{"compound": "hexagonal La2O3(0001) dosed from the pristine state to 1.7 adsorbed HF per nm²", "system": "removal of one surface atom as H2O(g), 1.20 nm² cell", "method": "HSE06//r2SCAN+rVV10", "remark": "not checked against measurements; a rebuilt layer, which a real surface needn't reach; an upper bound", "energy cost of removal at the easiest site found, with any ligands abstracted from the surface [eV]": 1.21}
{"compound": "diamond(100)-(2×1), with one H on each dimer atom, after replacing 4.0 H per nm² by Br", "system": "removal of one surface atom as CBr(g), 1.01 nm² cell", "method": "rev-vdW-DF2//r2SCAN+rVV10", "remark": "not checked against measurements; an upper bound", "energy cost of removal at the easiest site found, with any ligands abstracted from the surface [eV]": 9.33}